Calculated properties

| Formula | Space group | Case | Theory | Result |
|---|---|---|---|---|
| SrAuAg | No. 187 | - | DFT-LDA | C13 40.85 GPa; C33 50.97 GPa; C44 28.02 GPa; polycrystalline Poisson's ratio ν (Hill average) 0.325; polycrystalline longitudinal elastic wave velocity vl 3.158 km/s; polycrystalline transverse sound velocity 1.608 km/s |
| CuAsSe2 | Pna21 | (100) surface, 7.6 Å film | DFT-LDA | conduction band minimum below the vacuum level 4.7 eV |